compound  symmetry  system  functional  remark  surface energy [J/m²]  experimental value
LiIn4P3TeS  R3m  (0001) surface  r2SCAN+rVV10  may be polar  0.2  -
Rb2KAg9Au6  Pnma  (010)-oriented surface  r²SCAN  -  0.7  -
V2Mo  I4/mmm  (102) surface  r²SCAN  -  2.9  -
mercury(I) molybdate  C2/c  (010)-oriented surface  r²SCAN  -  0.2  -
Y5Ru2Bi  I4/mcm  (001)-oriented surface  r²SCAN  -  0.6  -
HgGaAlGeAs4  Pc  (010)-oriented surface  r²SCAN  -  0.5  -
Sn3TeS6  C2  (023)-oriented surface  r2SCAN+rVV10  -  0.5  -
YCrB4  Pbam  (110) surface  r2SCAN+rVV10  -  3.2  -
BeSi4S9  P42/mnm  (110)-oriented surface  r²SCAN  -  0.2  -
LiNiPdSb  P4/nmm  (101) surface, no spin  r²SCAN  perhaps lowered by a distortion  0.9  -
Cu2ZnGaSi2P3S3  P2  (130)-oriented surface  r2SCAN+rVV10  may be polar  1.0  -
Co2TiO6  P21/c  (11-1)-oriented surface  r²SCAN  -  0.9  -
Zn2AsBr  I-42d  (211) surface  r2SCAN+rVV10  perhaps lowered by a distortion  0.5  -
Mg2PtGa  F-43m  (111) surface  r²SCAN  perhaps lowered by a distortion  0.8  -
Ca2Pd3Zn  R-3m  (02-21)-oriented surface  r²SCAN  -  1.1  -
lead silicofluoride  P42/mcm  (001)-oriented surface  r2SCAN+rVV10  -  0.5  -
Zn12GaAl3Sb8Te10  P1  (011)-oriented surface  r²SCAN  may be polar  0.4  -
Sc2CoGa2Al10  P4/mmm  (001)-oriented surface, without spin polarization  PBEsol  -  1.1  -
orthorhombic zinc silicon nitride  Pna21  (010)-oriented surface  r²SCAN  -  2.2  -
Rh5Si3  Pbam  (041)-oriented surface  PBEsol  -  2.1  -
KCo2Te2  Cmmm  (041)-oriented surface  r²SCAN  -  0.4  -
silicon(IV) oxide  Cc  (021)-oriented surface  PBEsol  may be polar  1.9  SiO2 (amorphous): mean surface energy 0.259 J/m² (296 K, surface enthalpy, dried precipitated silica gel, heat of solution calorimetry)
In14O15  Cm  (31-1) surface  r²SCAN  -  0.7  -
BaTaVO6  Pmc21  (001)-oriented surface  r2SCAN+rVV10  may be polar  1.0  -
BeInAlSiAs4  I-4  (100)-oriented surface  r2SCAN+rVV10  -  1.2  -
K2LiAgTeSe  P4/nmm  (112)-oriented surface  r²SCAN  -  0.3  -
Cs3(P2O2F10)(PF6)  P-1  (110)-oriented surface  r2SCAN+rVV10  -  0.2  -
V3W6Mo2  C2/m  (401)-oriented surface  r²SCAN  -  3.7  -
NbW3  R-3m  (01-15)-oriented surface  r²SCAN  -  3.5  -
LiGeNbO5  P21/c  (10-1)-oriented surface  r2SCAN+rVV10  -  1.1  -
Sr2CaSbO6  P21/c  (010)-oriented surface  r²SCAN  -  0.8  -
BaCa2O3  P-3m1  (10-13)-oriented surface  r²SCAN  -  0.7  -